Calculated properties

Within rev-vdW-DF2, the surface reaction RuF_ad → Ru_ad + F_ad on O/Ru(0001) (O precoverage 11.8 atoms nm⁻²) (surface cell area 1.02 nm²) (remark: this method missed its lab check on clean surfaces' barriers; the products may have a lower form, or attract; the top lies below the separated reactants or products) is found to have a reverse reaction barrier with respect to separately adsorbed products of -0.12 eV.